First-principles data

CdSi (Cmcm); HSE (remark: doubtful: it includes the strain energy of another functional's geometry); formation energy 0.30 eV per atom
BaAgGe3 (I4mm); GGA-PBEsol; formation energy -0.41 eV per atom
hexagonal Mo4GaC2As (P-6m2); LDA (remark: doubtful: it includes the strain energy of another functional's geometry); formation energy -0.16 eV per atom
tetragonal AgRhPt2Al4 (P4mm); PET-OMat-S (machine-learned potential); formation energy -0.75 eV per atom